Calculated properties

[DFT (PBEsol)] Al at the coincidence-site interface formed by Ru(0001) and 3C-SiC(111) with Si termination, one solute atom per 0.76 nm², with SiC strained 1.4% and 1.4% to fit a 4:3 surface-cell match at 30° rotation (remark: not checked against measurements; an idealized interface, with no sites tried inside the SiC): ΔE_seg for the most stable segregation site, bulk Ru substitutional reference (negative = attractive) = -0.58 eV
[r2SCAN meta-GGA] sellaite (MgF2), Se_F defect: Bader charge of the Se atom in charge state -1 = -1.51 e
[LAK on r²SCAN geometries] low-density non-crystalline InGaZnO4 (mass density 4.75 g/cm³), Zn atom (neighbours O at 1.83, 1.85 and 2.40 Å; nearest metal In at 2.80 Å; 2.42 Å from the defect) at an O vacancy holding one H (charge 0; as H on metal; the missing O was bonded to 2 In and 1 Zn; nearest metals In at 1.6 Å, Zn at 2.4 Å, In at 2.4 Å, Ga at 3.0 Å and In at 3.7 Å) (remark: a learned potential made the glass; it may ionize in a larger cell; this form is never the stable one in HSE06): l = 0 component of the spin population in the atom's PAW augmentation sphere = 0.029 electrons, p component of the local spin magnetization in the PAW sphere = 0.049 electrons, l = 2 spin population in the atom's PAW augmentation sphere = 0.020 electrons
[transition-state theory on RPBE//r²SCAN+rVV10] Co(0001) surface, no adsorbates or surface termination groups, reaction OH* → O* + H* (ligand's decomposition on a metal; following H2O → OH* + H), A = 0.84 nm² per surface cell (remark: not checked against measurements): decadic logarithm of the kinetic constant for passing over the barrier, k in s⁻¹, at 100 °C = 1.3, decadic logarithm of the kinetic constant for passing over the barrier, k in s⁻¹, at 200 °C = 3.8, decadic logarithm of the kinetic constant for passing over the barrier, k in s⁻¹, at 300 °C = 5.3, decadic logarithm of the kinetic constant for passing over the barrier, k in s⁻¹, at 400 °C = 6.5
[collision-limit rate theory on CCSD(T)//ωB97X-D3(BJ)] gas-phase reaction ZnCl2 + CH3CH(CH3)OH → Zn(CH3CH(CH3)O)Cl + HCl (remark: the same calculation in ωB97M-V missed its lab check on rates; no saddle was found, and the real rate may be far lower): upper bound on log10(k_∞/cm³ molecule⁻¹ s⁻¹) at 100 °C = -21.1, upper bound on log10(k_∞/cm³ molecule⁻¹ s⁻¹) at 200 °C = -18.8, upper bound on log10(k_∞/cm³ molecule⁻¹ s⁻¹) at 300 °C = -17.2, upper bound on log10(k_∞/cm³ molecule⁻¹ s⁻¹) at 400 °C = -16.1
[ωB97M-V/SMD//B3LYP-D4 with no outer waters] the aqueous conversion of [Bi(C6H4O7)(H2O)3]⁻ (distorted pentagonal pyramidal, singlet, ligand bound by 1 alcohol O and 2 carboxyl O) to [Bi(C6H4O7)(H2O)4]⁻ (pentagonal bipyramidal, singlet, ligand bound by 1 alcohol O and 2 carboxyl O), balanced by liquid water; ligand, in any protonation state: citrate (remark: not checked against measurements): change in standard Gibbs free energy at 25 °C = 10.0 kJ/mol
[r²SCAN+rVV10] wurtzite AlN doped with 25% Dy on the cation sites, zero external stress, single Al36Dy12N48 SQS cell, concerted ferroelectric switching via layered hexagonal geometry: average anion displacement during polarization switching, measured against the cations = 1.139 Å, effective anion charge averaged over the switching path = -2.99 e
[r²SCAN+rVV10] α-cristobalite SiO2(101) slab bearing 4.9 single silanols (≡Si-OH) per square nanometer of surface, band of the skeletal bend at CH bonded to two C and Hf (mixed with the bend of CH bonded to two C and Hf; skeletal bend at Hf bonded to five C and three O; the higher in wavenumber of 2 such; 2 modes per cell) at the reacting site before the step O-Hf(C5H5)(OH)2* + H2O → O-Hf(OH)3* + CpH (earlier: HfCp(NMe2)3 binds at O-H and loses NMe2 as HNMe2, then H2O replaces the grafted group's NMe2 with OH, releasing HNMe2 (twice)), in-plane cell area of 1.6 nm² (remark: such values missed their lab check in r2SCAN+rVV10): mean harmonic wavenumber weighted by IR intensity = 859 1/cm
[r2SCAN meta-GGA] hexagonal La2O3 (space group No. 164), diffusion of the S_O-v_O complex, path: the lowest for long-range travel within one plane, charge +2 (remark: not checked against measurements): lowest eigenvalue of the saddle-point elastic dipole tensor relative to the orientation-averaged ground state (positive for lattice expansion) = -0.6 eV, middle eigenvalue of ΔP = P_saddle − ⟨P_ground state⟩, with ⟨ ⟩ the average over orientations (positive for lattice expansion) = 4.8 eV, largest principal value of the saddle-point elastic dipole tensor relative to the orientationally averaged ground-state dipole tensor (positive for lattice expansion) = 10.9 eV
[DFT (PBEsol)] Cu (space group Fm-3m), in shear on (110) along [001], other stresses relaxed (remark: past the first instability in r2SCAN): shear stress based on instantaneous area at a shear strain γ of 17.5% = 14.0 GPa
[r2SCAN meta-GGA] amorphous indium gallium zinc oxide with an atomic ratio of In:Ga:Zn = 1:1:4, O atom (bonded to 1 In, 1 Ga and 1 Zn; 2.76 Å from the defect) at interstitial H (charge +1; as a hydroxyl; nearest metals Zn at 2.4 Å, Ga at 2.4 Å, Zn at 2.6 Å, In at 2.7 Å and Ga at 3.3 Å) (remark: such values missed their lab check; a learned potential made the glass; includes a lasting rearrangement of the glass): ¹⁷O quadrupolar coupling constant C_Q = 5.50 MHz, asymmetry parameter η of the electric field gradient tensor = 0.31
[RPBE//rev-vdW-DF2] SiH2Cl adsorbed on the Ru/Si-terminated (110) facet of RuSi with CsCl-type structure at an Cl precoverage of 7.2 per nm², in-plane cell area 0.97 nm² (remark: the same calculation in rev-vdW-DF2 missed its lab check on clean surfaces): formation energy (gas-phase references: SiH4, HCl, H2) = -0.59 eV, shift in adsorption energy vs. the clean surface (positive if weaker) = 0.92 eV